A Cr substitutional on Al in ruthenium aluminide [Pm-3m] was studied in RPBE (remark: it's magnetic in only some functionals), where its on-site magnetic moment of the Cr point defect, component along the net moment of the supercell equals 0.81 Bohr magnetons.